the loss of one O atom from adsorbed HCOOH to the Mo(110) surface, leaving CHOH* and O*, at a (CH<sub>3</sub>)<sub>3</sub>CN precoverage of 1.7 per nm² (1.75 nm² cell) was studied in harmonic transition-state theory on optB88-vdW//rev-vdW-DF2 (remark: the same calculation in rev-vdW-DF2 missed its lab check on clean surfaces' barriers; any barrier to entering the layer is left out), where its log10 of the reactive sticking probability at 300 °C, assuming no blocking by the layer equals 0.0.